Computed values

Within rev-vdW-DF2, the band of the Ta-O stretch of OH bonded to Ta (mixed with the bend of OH bonded to Ta; the higher in wavenumber of 2 such; one mode per cell) at the reacting site before the step Ta-O-H* + HfCl4 → Ta-O-HfCl3* + HCl (earlier: TaCl5 binds at O-H and loses Cl as HCl, then H2O replaces the grafted group's Cl with OH, releasing HCl (four times)) on α-cristobalite SiO2(101) with 4.9 single silanols per nm² (1.6 nm² cell) (remark: such values missed their lab check in r2SCAN+rVV10) is found to have a harmonic wavenumber of 715 cm-1.
The band of the Si-N stretch of NH2 bonded to Si (mixed with the motion of the slab's own bonds; the higher in wavenumber of 2 such; 2 modes per cell) at the reacting site before the step N-H* + N-Hf(NH2)3* → (N)2Hf(NH2)2* + NH3 (earlier: HfCl4 binds at N-H and loses Cl as HCl, then NH3 replaces the grafted group's Cl with NH2, releasing HCl (three times)) on β-Si3N4(0001) with 6.0 NH2 and 6.0 NH per nm² (1.5 nm² cell) was studied in rev-vdW-DF2 (remark: such values missed their lab check in r2SCAN+rVV10; less sure, as it couples to atoms that were held), where its harmonic freq. (intensity-weighted avg.) equals 832 cm-1.
Within HSE06 at r2SCAN's lattice, a Ti_Si-F_i pair in 4H-SiC [P63mc, No. 186] (4H polytype, charge +1, nearly C3v symmetry, local vibrational mode: the only one, mainly a stretch of C-F) (remark: may lie within the host's longitudinal optical band) is found to have a harmonic wavenumber of 1045 cm-1.
Within rev-vdW-DF2, the band of the antisymmetric C-H stretch of CH3 bonded to Si (6 modes per cell) at the reacting site after the step N-H* + SiMe3(NMe2) → N-SiMe3* + HNMe2 on aminated monoclinic HfO2(001), with 3.8 bridging NH2 and 3.8 bridging OH per nm² (1.1 nm² cell) (remark: such values missed their lab check in r2SCAN+rVV10; the product may have lower forms) is found to have a harmonic freq. (intensity-weighted avg.) of 3002 cm-1.
Within r2SCAN+rVV10, the band of the Ga-O stretch of OH bonded to Ga (the higher in wavenumber of 2 such; one mode per cell) at the reacting site before the step O-H* + O-AlCl2* → (O)2AlCl* + HCl (earlier: AlCl3 monomer binds at O-H and loses Cl as HCl) on amorphous InGaZnO4 surface model (OH coverage = 6.9 nm⁻²) (in-plane cell area of 1.2 nm²) (remark: such values missed their lab check in r2SCAN+rVV10; one small patch, and a learned potential made the glass; other bonds also changed, which the equation doesn't show) is found to have a harmonic wavenumber of 675 cm-1 and an ω_harm (D in place of H) of 681 cm-1.
The band of the symmetric Si-C stretch of CH3 bonded to Si (one mode per cell) at the reacting site after the step SiMe3(NMe2) → SiMe3* + NMe2* on clean GaN(10-10) slab (in-plane cell area of 1.0 nm²) was studied in r2SCAN+rVV10 (remark: the product may have lower forms), where its harmonic wavenumber equals 619 cm-1 and its ω_harm (D in place of H) equals 550 cm-1.
The band of the Si-H stretch of SiH bonded to three Ru (one mode per cell) at the reacting site before the step Cl* + SiH3* → SiH3Cl (earlier: SiH3Cl dissociates at its bond to Cl) on clean (0001) surface of ruthenium (in-plane cell area of 1.0 nm²) was studied in DFT-PBEsol (remark: such values missed their lab check in r2SCAN+rVV10), where its harmonic wavenumber equals 2138 cm-1.